Computed values

C13H11N3O2 (Cc) / r²SCAN+rVV10 / hole mass (at 2° from the normal to the bc plane) 1.8 m_e / hole mass (at 2° from c) 12 m_e / hole mass (along b) 21 m_e
NbRb2F7 (C2/c) / DFT (r2SCAN) / hole mass (at 4° from c) 18 m_e
MoCu2Se4 (I-42m) / r²SCAN+rVV10 / hole mass (in the ab plane) 0.85 m_e / hole mass (along c) 1.3 m_e
Mo2Te3S (P3m1) / r²SCAN+rVV10 / hole mass (in the ab plane) 0.81 m_e
vergasovaite (Cu3MoO9S) / DFT (r2SCAN) / hole mass (along b) 1.1 m_e / hole mass (along c) 42 m_e
NaMgScBr6 (P-31c) / r²SCAN+rVV10 / hole mass (in the ab plane) 13 m_e / hole mass (along c) 0.96 m_e
Ba2CmO4 (Pbam) / DFT (r2SCAN) / hole mass (along c) 1.9 m_e / hole mass (along a) 6.0 m_e
BiGdO3 (Cm) / DFT (r2SCAN) / hole mass (at 18° from c) 2.1 m_e / hole mass (at 18° from the normal to the bc plane) 4.0 m_e / hole mass (along b) 11 m_e
HfEr2K2Se6 (C2/m) / r²SCAN+rVV10 / hole mass (along b) 0.40 m_e / hole mass (along a) 0.46 m_e / hole mass (normal to the ab plane) 9.0 m_e
PbPuTiO6 (P-31c) / DFT (r2SCAN) / hole mass (in the ab plane) 1.4 m_e / hole mass (along c) 3.9 m_e